Formula; Symmetry; Case; Functional; Remark; Result
BaAuO4; P-1; constrained to the BaCuO4 lattice; DD-r²SCANH; -; theoretical E_g^dir 2.595 eV
AlNbO4; P2/c; -2% biaxial strain in the (100) plane; PBEsol; -; mean atomic volume 9.8 A^3/atom
ZnCd3Te4; R3m; -; HSE06; -; theoretical E_g^dir 1.532 eV
TaNbTiSi6; P2; -; PBEsol; -; E_f -0.65 eV/atom
TiCu4Al3; I4/mmm; -; HSE06; doubtful: it relaxed to a cell whose proportions differ from the given one's by over 8%; density of states N(E) averaged over approximately E_F ± 0.2 eV 0.242 states/eV per atom
Cd2Sn2NAs3; C2; -; PBEsol; -; mean atomic volume 24.1 A^3/atom
Al6MoWCo4; I4/mmm; -; PET-OMat-S (machine-learned potential); -; lowest zone-centre optic mode frequency (negative when imaginary) 97.31 cm^-1
Mo2RuNi; Pmmm; -; MACE-MPA-0 (machine-learned potential); -; mean atomic volume 14.0 A^3/atom